Compound  System  Functional  Remark  Result
wurtzite AlN containing 8.33 at.% lutetium relative to total cations  single-domain, fully relaxed Al<sub>44</sub>Lu<sub>4</sub>N<sub>48</sub> supercell, one special quasi-random structure  r2SCAN+rVV10  this method missed its lab check  piezoelectric charge coefficient (d33) 7.3 pm/V; piezoelectric charge coefficient (d31) -2.9 pm/V; piezoelectric charge coefficient (d15) -2.7 pm/V; effective d33,f of a film clamped by its substrate, along c 5.17 pm/V
decomposition AlH<sub>2</sub>Br* → AlHBr* + H* over Al-terminated γ-TiAl(110)  -  optB88-vdW//rev-vdW-DF2  the same calculation in rev-vdW-DF2 missed its lab check; a bond is so stretched that an adsorbate may be little more than its pieces  activation energy from the adsorbed reactant 0.16 eV
amorphous InGaZnO<sub>4</sub> with a low mass density of 5.24 g cm⁻³  O atom (bonded to 3 Ga at 1.84 to 1.94 Å), undefected host, quenched structure no. 2  DFT (r2SCAN)  such values missed their lab check; a learned potential made the glass  ¹⁷O quadrupole coupling constant (C_Q) 4.10 MHz; η (EFG) 0.76
β-Si<sub>3</sub>N<sub>4</sub>(0001) (6.0 NH<sub>2</sub>/nm², 6.0 NH/nm²)  F atom (bonded to N of the surface) of reacted ClF3 (split into ClF2 (with no bond to the surface) and F (on N)), surface coverage 0.67 nm⁻²  r2SCAN on r2SCAN+rVV10 geometries  other products may be lower; less sure, as electrons probably drifted into a level that the hole pulls down  Bader charge of F with the core hole (hole charge included) 0.15 e; Bader electrons gained by the adsorbate upon core-hole creation (overestimates the charge transfer) 0.45
gaseous AlH2(NCO)  name: dihydrido(isocyanato)aluminium  CCSD(T)//ωB97X-D3(BJ)  not checked against measurements  vertical ionization energy 10.92 eV; adiabatic ionization energy 10.64 eV; vertical EA 0.22 eV; adiabatic electron affinity (AEA) 0.73 eV; VDE (anion) 1.58 eV
Sc_Mo in free-standing monolayer 2H-MoSe<sub>2</sub>  -  hybrid DFT (HSE06)  such values missed their lab check  E(−1/−2) - E<sub>VBM</sub> 1.78 eV; E<sub>CBM</sub> - E(−1/−2) 0.19 eV; (-1/-2) charge transition level relative to the vacuum level -3.94 eV
a Si dangling bond (backed by two Si and one O) near the interface of HfO2/SiO2 on Si(001)  0.6 Å into the Si from interface 1, the upper (001) face of Si against SiO2, total charge 0, reaction: Si-H + H2O → Si-OH + H2  r2SCAN+rVV10  one path at one site in one model; the products have a lower arrangement; not checked against measurements  relative energy of the final state (zero = neutral passivated site alone + H<sub>2</sub>O gas) -0.01 eV
pseudomorphic Ir on Pt(100)  2 monolayers  r2SCAN+rVV10  -  Φ 5.80 eV; minimum first-layer–substrate Pt distance 2.76 Å; mean Bader charge per first-layer atom 0.15 e; absolute value of the Hirshfeld-projected spin moment per atom, top layer 0.06 Bohr magnetons; ε<sub>d</sub> − E<sub>F</sub> (top layer) -2.17 eV